DFT results

Tl2CaMn2Te4 (C2/m, #12) / optB88-vdW (remark: doubtful: it includes the strain energy of another functional's geometry) / formation energy -0.57 eV per atom
PbCo2F6 (P-31m, #162) / r2SCAN+rVV10 (remark: doubtful) / hole mass (harmonic mean over directions) 3.992 m_e
Cu3LaAs2 (P-3m1, #164) / WC / calculated band gap 0.00 eV
CoNi (P4/nmm, #129) / HSE06 hybrid DFT (remark: doubtful: it includes the strain energy of another functional's geometry) / formation energy -0.04 eV per atom
K2SnAs2 (Ibam, #72) / r2SCAN meta-GGA / shear modulus (Hill average) 8.19 GPa / Young's modulus (Hill average) 21.74 GPa / Poisson's ratio (Hill average) 0.328 / longitudinal speed of sound in a polycrystal 3.071 km/s / transverse speed of sound in a polycrystal 1.554 km/s
AgCuIn (P-6m2, #187) / LAK (remark: doubtful: it includes the strain energy of another functional's geometry) / formation energy 0.14 eV per atom
CsKVF2Br4 (I-4m2, #119), on the lattice of CsRbVF2Br4 / GGA-PBEsol / hole mass (harmonic mean over directions) 3.510 m_e / largest spin moment on one atom 0.948 μB
SeS2 (P6_3/mmc, #194) / r2SCAN+D3(BJ) / density 3.770 g/cm³ / mean distance to the nearest neighbour 2.562 Å / lattice constant a 3.413 Å / lattice constant c 12.50 Å / shortest distance from Se to another atom 2.562 Å
Ba4Zr3Te10 (I4/mmm, #139) / r2SCAN meta-GGA / density 5.480 g/cm³ / mean distance to the nearest neighbour 3.017 Å / lattice constant a 5.648 Å / lattice constant c 39.88 Å / mean distance from the Te site to its first shell of neighbours 2.853 Å
FrKMnF5 (Pmmm, #47) / GGA-PBEsol (remark: doubtful) / electron effective mass 8.59 electron masses
ZnAg2Mn2O6 (R-3, #148) / HSE12s / calculated band gap 2.55 eV
HgCd2Te3 (Imm2, #44) / PET-OMAD-S (machine-learned potential) / volume 34.4 Å³ per atom
Nb3Ir2 (P4/mmm, #123) / PET-OMAD-S (machine-learned potential) / volume 16.1 Å³ per atom
Zr2Zn3Al3 (Pmmm, #47), +0.75% biaxial strain in the (100) plane / GAM / density of states within about 0.2 eV of the Fermi level 0.315 states/eV per atom / energy relative to the unstrained cell 1.050 meV/atom / mean in-plane stress, positive in tension 1.597 GPa
Co2PtPd (P4/nmm) / HISS / calculated band gap 0.00 eV
Sr3Sc2O6 (I4/mmm, #139), +6.75% shear strain between [100] and [001] / r2SCAN meta-GGA / hole mass (harmonic mean over directions) 1.304 m_e / energy relative to the unstrained cell 10.64 meV/atom / shear stress 3.322 GPa
Ba3V2O8 (R-3m, #166), -0.5% uniaxial strain along [1-100] / HSE06 hybrid DFT / onset of strong absorption (10 per μm) 5.525 eV / reflectance at 589 nm 11.00 % / refractive index at 589 nm 1.992 / extinction coefficient at 589 nm 0.000 / refractive index at 193 nm 2.101 / extinction coefficient at 193 nm 0.504
C28H12F4N4O2S2 (P-1, #2), at 4 GPa / PET-MAD-S 1.6+D3(BJ) (machine-learned potential) / lowest optical phonon at the zone centre (negative if imaginary) 63.37 cm⁻¹
Ca2IrZnC (P4/mmm, #123), at 15 GPa / SCAN / density of states within about 0.2 eV of the Fermi level 0.419 states/eV per atom
ZrMnTe4 (P-3m1, #164) / rev-vdW-DF2 / density of states within about 0.2 eV of the Fermi level 0.536 states/eV per atom / spin polarisation near the Fermi level -28.41 % / largest spin moment on one atom 2.944 μB
LaNiO2 (P4/mmm, #123) / r2SCAN+SOC / density of states within about 0.2 eV of the Fermi level 0.118 states/eV per atom / largest spin moment on one atom 0.932 μB / largest orbital moment on one atom, in size 0.069 μB
HfNb2Cr2N5 (Imm2, #44) / HSE12 / calculated band gap 0.00 eV
Mg2SnTe4 (I-42m, #121) / optPBE-vdW / formation energy -0.56 eV per atom
Sc2S2Te (Immm) / GGA-PBEsol / electron effective mass 0.49 electron masses
Rh2CoAl3 (P4/mmm) / PET-OMat-S (machine-learned potential) / bulk modulus 183 GPa
Be2Zn3S5 (R3m, #160) / LAK / calculated smallest direct gap 3.900 eV
Mg4Hg2STe5 (P3m1, #156), at 3 GPa / HSE06 hybrid DFT / density of states within about 0.4 eV of the Fermi level 0.154 states/eV per atom
Ba4SiGe3 (Cm, #8), +1.6% uniaxial strain along [010] / GGA-PBEsol / volume 31.5 Å³ per atom
Sn2PtS6 (P-3m1, #164) / r2SCAN+rVV10 / electron effective mass 0.45 electron masses
MoW6Al (P4/mmm) / MACE-MPA-0 (machine-learned potential) / volume 15.9 Å³ per atom
Ti2Rh3 (Immm, #71) / PET-MAD-S 1.6 (machine-learned potential) / lowest optical phonon at the zone centre (negative if imaginary) 84.49 cm⁻¹
Hg2AgSb (Amm2, #38) / DFT-LDA / density of states within about 0.2 eV of the Fermi level 0.146 states/eV per atom